Calculated properties

Task: estimate the harmonic transition-state theory on r2SCAN+rVV10//rev-vdW-DF2 result for RuH(PF₂)(PF₃)* dissociation into RuH(PF₃)* and PF₂* on Ru(0001) (remark: the same calculation in rev-vdW-DF2 missed its lab check on barriers; the barrier may be too low, as DFT didn't follow the whole path; an earlier saddle may be higher).
Answer: log10 of the forward rate constant in s⁻¹ (200 °C) 5.3, log10 of the forward rate constant in s⁻¹ (300 °C) 6.6 and log10 of the forward rate constant in s⁻¹ (400 °C) 7.6

Task: estimate the harmonic transition-state theory on rev-vdW-DF2 result for acac* + NH₃* → Hacac* + NH₂* on Mo(321) (Hacac: acetylacetone (enol), acac: acetylacetonate) (remark: this method missed its lab check on barriers).
Answer: log10 of the forward rate constant in s⁻¹ (200 °C, per site at unit coverages) 3.5, log10 of the forward rate constant in s⁻¹ (300 °C, per site at unit coverages) 4.9, log10 of the forward rate constant in s⁻¹ (400 °C, per site at unit coverages) 5.9 and log10 of the backward rate constant in s⁻¹ (300 °C, per site at unit coverages) 5.2

Task: estimate the harmonic transition-state theory on optB88-vdW//rev-vdW-DF2 result for the ALD surface step H₂* + F* → HF* + H* on Ir(111) with 7.8 nm⁻² of preadsorbed F (1.03 nm² of surface per periodic cell) (remark: the same calculation in rev-vdW-DF2 missed its lab check on clean surfaces' barriers; an adsorbed state may be short-lived; may be too fast, as any rise to the separated fragments isn't counted).
Answer: log10 of the forward rate constant in s⁻¹ (200 °C, per site at unit coverages) 11.4, log10 of the forward rate constant in s⁻¹ (300 °C, per site at unit coverages) 11.5 and log10 of the forward rate constant in s⁻¹ (400 °C, per site at unit coverages) 11.7

Task: estimate the harmonic transition-state theory on rev-vdW-DF2 result for CH₃CH* → CH₃C* + H* on Cu(111) (remark: this method missed its lab check on barriers).
Answer: log10 of the forward rate constant in s⁻¹ (200 °C) 6.0, log10 of the forward rate constant in s⁻¹ (300 °C) 7.2, log10 of the forward rate constant in s⁻¹ (400 °C) 8.1 and log10 of the backward rate constant in s⁻¹ (300 °C, per site at unit coverages) 7.9

Q: What does harmonic transition-state theory on r2SCAN+rVV10//rev-vdW-DF2 give for the reaction Ti(CH3C(CH3)O)* → Ti* + CH3C(CH3)O* on N/Ti-terminated TiN(100) (remark: the same calculation in rev-vdW-DF2 missed its lab check on barriers)?
A: The log10 of the forward rate constant in s⁻¹ (200 °C) is -7.1, the log10 of the forward rate constant in s⁻¹ (300 °C) is -3.4, the log10 of the forward rate constant in s⁻¹ (400 °C) is -0.8 and the log10 of the backward rate constant in s⁻¹ (300 °C, per site at unit coverages) is 11.6.

Task: estimate the harmonic transition-state theory on rev-vdW-DF2 result for the transfer of one hydrogen atom from adsorbed Mo(NH₃)Cl₄ to the Mo/N-terminated β-Mo₂N(001) surface to leave adsorbed Mo(NH₂)Cl₄ (remark: this method missed its lab check on barriers).
Answer: log10 of the forward rate constant in s⁻¹ (200 °C) 0.4, log10 of the forward rate constant in s⁻¹ (300 °C) 2.4, log10 of the forward rate constant in s⁻¹ (400 °C) 3.9 and log10 of the backward rate constant in s⁻¹ (300 °C, per site at unit coverages) 0.1

Q: What does harmonic transition-state theory on optB88-vdW//rev-vdW-DF2 give for the reaction Rh(acac)3* + H* → Rh(acac)2* + Hacac* on Rh(111) precovered with 7.6 H per nm² (1.57 nm² cell, Hacac: acetylacetone (enol), acac: acetylacetonate) (remark: the same calculation in rev-vdW-DF2 missed its lab check on clean surfaces' barriers; the barrier may be too high, as the path starts above the reactants' lowest state; DFT didn't follow the whole path; may be too fast, as any rise to the separated fragments isn't counted)?
A: The log10 of the forward rate constant in s⁻¹ (200 °C, per site at unit coverages) is -4.3, the log10 of the forward rate constant in s⁻¹ (300 °C, per site at unit coverages) is -0.9 and the log10 of the forward rate constant in s⁻¹ (400 °C, per site at unit coverages) is 1.5.

Task: estimate the harmonic transition-state theory on r2SCAN+rVV10//rev-vdW-DF2 result for the reaction SiH3Br* → SiH3* + Br* on Si-terminated hexagonal MoSi2(10-11) (remark: the same calculation in rev-vdW-DF2 missed its lab check on barriers; the saddle is mainly another motion than the bond's breaking; further bonds break past the saddle).
Answer: log10 of the forward rate constant in s⁻¹ (200 °C) 9.7, log10 of the forward rate constant in s⁻¹ (300 °C) 10.1, log10 of the forward rate constant in s⁻¹ (400 °C) 10.3 and log10 of the reaction probability per collision from the gas (300 °C) -2.1

Task: estimate the harmonic transition-state theory on r2SCAN+rVV10//rev-vdW-DF2 result for splitting of chemisorbed CH₂N into adsorbed CH₂ and a nitrogen adatom on Al-terminated θ-CuAl₂(001) (remark: the same calculation in rev-vdW-DF2 missed its lab check on barriers).
Answer: log10 of the forward rate constant in s⁻¹ (200 °C) 1.0, log10 of the forward rate constant in s⁻¹ (300 °C) 3.2, log10 of the forward rate constant in s⁻¹ (400 °C) 4.8 and log10 of the backward rate constant in s⁻¹ (300 °C, per site at unit coverages) -6.9

Task: estimate the harmonic transition-state theory on RPBE//rev-vdW-DF2 result for TiI₄(ads) + AlI₂(ads) → AlI₃(ads) + TiI₃(ads) on Al-terminated γ-TiAl(110) (remark: may include the slab's own magnetism; an adsorbed state has a lower form, perhaps behind a barrier; the path may rise further; a lower minimum lies just before the saddle; only an estimate, as no saddle converged; a reactant or product has no intact minimum; further bonds break past the saddle).
Answer: log10 of the forward rate constant in s⁻¹ (200 °C, per site at unit coverages) 8.8, log10 of the forward rate constant in s⁻¹ (300 °C, per site at unit coverages) 9.4 and log10 of the forward rate constant in s⁻¹ (400 °C, per site at unit coverages) 9.8

Task: estimate the harmonic transition-state theory on rev-vdW-DF2 result for the reaction Ni(CH2CHCH2)(Cp)* + H* → Ni(Cp)* + CH3CHCH2* on Al/Ni-terminated NiAl(110) (remark: this method missed its lab check on barriers; the path may rise further; only an estimate, as no saddle converged).
Answer: log10 of the forward rate constant in s⁻¹ (200 °C, per site at unit coverages) 3.4, log10 of the forward rate constant in s⁻¹ (300 °C, per site at unit coverages) 4.8, log10 of the forward rate constant in s⁻¹ (400 °C, per site at unit coverages) 5.8 and log10 of the backward rate constant in s⁻¹ (300 °C, per site at unit coverages) -7.2

Task: estimate the harmonic transition-state theory on r2SCAN+rVV10//rev-vdW-DF2 result for Al(acac)Cl* → Al(acac)* + Cl* on the Al/Ir-terminated IrAl(110) surface (acac: acetylacetonate) (remark: the same calculation in rev-vdW-DF2 missed its lab check on barriers).
Answer: log10 of the forward rate constant in s⁻¹ (200 °C) 5.6, log10 of the forward rate constant in s⁻¹ (300 °C) 7.3, log10 of the forward rate constant in s⁻¹ (400 °C) 8.5 and log10 of the backward rate constant in s⁻¹ (300 °C, per site at unit coverages) 9.6

Task: estimate the harmonic transition-state theory on rev-vdW-DF2 result for CH₃O* → HCHO* + H* on W(110) (remark: this method missed its lab check on barriers).
Answer: log10 of the forward rate constant in s⁻¹ (200 °C) 5.1, log10 of the forward rate constant in s⁻¹ (300 °C) 6.4, log10 of the forward rate constant in s⁻¹ (400 °C) 7.3 and log10 of the backward rate constant in s⁻¹ (300 °C, per site at unit coverages) 2.1

Q: What does harmonic transition-state theory on rev-vdW-DF2 give for MoO₂Cl(ads) → MoOCl(ads) + O(ads) on Si-terminated Mo₅Si₃(110) (remark: this method missed its lab check on barriers; the saddle has no imaginary mode on a rigid slab)?
A: The log10 of the forward rate constant in s⁻¹ (200 °C) is 9.6, the log10 of the forward rate constant in s⁻¹ (300 °C) is 10.4, the log10 of the forward rate constant in s⁻¹ (400 °C) is 10.9 and the log10 of the backward rate constant in s⁻¹ (300 °C, per site at unit coverages) is 7.2.

Task: estimate the harmonic transition-state theory on r2SCAN+rVV10//rev-vdW-DF2 result for Al(N(CH₃)₂)I2(ad) dissociation to AlI₂(ad) + N(CH₃)₂(ad) over Al₃Ti(110) (Al termination) (remark: the same calculation in rev-vdW-DF2 missed its lab check on barriers).
Answer: log10 of the forward rate constant in s⁻¹ (200 °C) 4.1, log10 of the forward rate constant in s⁻¹ (300 °C) 5.7, log10 of the forward rate constant in s⁻¹ (400 °C) 6.9, log10 of the backward rate constant in s⁻¹ (300 °C, per site at unit coverages) 7.0 and log10 of the reaction probability per collision from the gas (300 °C) 0.0